{"compound": "zinc-blende InP", "space_group": "F-43m", "system": "vacancy of In, charge -1, spin 1, about C2v symmetry, nucleus: P with 4 In at 2.56 to 2.57 Å, 4.08 Å from the atom with the most spin, mean of 2 alike", "method": "HSE06", "remark": "a lower, rearranged state exists; the ground state is unsure; the isotropic part lacks core polarization", "isotropic hfcc a(³¹P) [MHz]": 15.0, "b(³¹P) (A∥ = a + 2b) [MHz]": 7.52}
{"compound": "3C-GaP", "system": "Va_P–Va_Ga, charge -3, spin 1/2, about Cs symmetry, nucleus: P with 4 Ga at 2.35 to 2.41 Å, 2.41 Å from the atom with the most spin", "method": "r²SCAN on HSE06 geometries", "remark": "the isotropic part lacks core polarization", "isotropic hfcc a(³¹P) [MHz]": 154, "b(³¹P) (A∥ = a + 2b) [MHz]": 14.2}
{"compound": "4H-SiC", "system": "Va_C–P_C, 4H polytype, charge 0, spin 1/2, on the hexagonal site of C and the quasi-cubic site of C, about Cs symmetry, nucleus: P with 4 Si at 2.14 to 2.26 Å, part of the defect, 3.4 Å from the atom with the most spin", "method": "HSE06", "remark": "this charge is never the stable one; the isotropic part lacks core polarization", "isotropic hfcc a(³¹P) [MHz]": -27.0, "b(³¹P) (A∥ = a + 2b) [MHz]": -1.34}
{"compound": "α-quartz SiO2", "space_group": "P3221", "system": "P on Si's site, charge 0, spin 1/2, about C2 symmetry, nucleus: P with 4 O at 1.59 to 1.67 Å, part of the defect and with the most spin", "method": "PBEsol on HSE06 geometries", "remark": "this charge is never the stable one; the isotropic part lacks core polarization; in a test radical the isotropic part was over 25% off the all-electron value", "isotropic hfcc a(³¹P) [MHz]": 3002, "b(³¹P) (A∥ = a + 2b) [MHz]": 120}
{"compound": "β-Si3N4", "space_group": "P63/m", "system": "P on Si's site next to P on Si's site, charge +1, spin 1/2, about C1 symmetry, nucleus: P with 4 N at 1.58 to 1.67 Å, part of the defect, 3.11 Å from the atom with the most spin", "method": "DD-PBE0 on HSE06 geometries", "remark": "this charge is never the stable one; the isotropic part lacks core polarization", "isotropic hfcc a(³¹P) [MHz]": 115, "b(³¹P) (A∥ = a + 2b) [MHz]": 16.1}
{"compound": "wurtzite AlN", "space_group": "P63mc", "system": "P on Al's site, charge -3, spin 1/2, about C1 symmetry, nucleus: P with 1 N at 1.81 Å and 3 Al at 2.43 to 2.55 Å, part of the defect and with the most spin", "method": "HSE06", "remark": "this charge is never the stable one; the isotropic part lacks core polarization", "isotropic hfcc a(³¹P) [MHz]": 396, "b(³¹P) (A∥ = a + 2b) [MHz]": 216}